DFT results

Co₃NiAlGe₃ [#146]
functional: r2SCAN
calculated VBM–CBM gap: 0.00 eV

CaCo₆Sb₄ [#187], Sb-121 Moessbauer spectrometry
functional: r2SCAN
average isomer shift relative to InSb: 1.97 mm/s

Ag3In5 [P63/mcm]
functional: r2SCAN
real part of the relative permittivity at 633 nm: -33
imaginary relative permittivity (2nk) at 633 nm: 18

Ti₂S [#62]
functional: r2SCAN
Ti 3d contribution to N(E_F) in states per eV per Ti atom: 0.86
S 3p contribution to N(E_F) in states per eV per S atom: 0.041

MgCu [#221]
functional: r2SCAN
unscreened Drude plasma energy: 8.67 eV
lowest plasmon energy ħω_pl: 12.03 eV
quasi-static Q_LSPR (−ε_1/ε_2) at 633 nm: 0.76
total solar absorptance of an opaque surface: 18 %
T_vis of a 10 nm film: 21 %
mean imaginary dielectric constant ε₂ due to interband transitions at wavelengths of 800 to 2500 nm: 16

CaMgZn [#63]
functional: r2SCAN
average volume per atom: 24.5 Å³/atom

CaVSb₃ [#57], Sb-121 Moessbauer spectrometry
functional: r²SCAN+rVV10
average isomer shift relative to InSb: -0.34 mm/s

Ta₆Rh₅Ir [#71]
functional: r2SCAN
σ_abs/V for a small spherical nanoparticle in water at λ = 400–700 nm: 10 μm²/μm³
σ_abs/V for a small spherical nanoparticle in water at λ = 700–1350 nm: 6.7 μm²/μm³

V₃Mo₃Ru [#11]
functional: r2SCAN
L* value: 82
CIELAB a*: 1
b*: 2
C*: 2

Na₂LiAs [#194]
functional: r²SCAN+SOC
r2SCAN E_g w/ SOC: 0.97 eV

TlAg2IrCl6 [R-3]
functional: r²SCAN+rVV10
number of electrons in occupied 6s states per Tl atom: 1.9
occupied Tl 6s band center relative to the valence band maximum: -4.16 eV
number of electrons in occupied 6p states per Tl atom: 0.8
number of electrons in occupied 4d states per Ag atom: 9.9
occupied Ag 4d band center relative to the valence band maximum: -2.17 eV
number of electrons in occupied 5d states per Ir atom: 7.4

LiPaNS [R-3m]
functional: r2SCAN
magnetic moment per atom: 0.00 μB per atom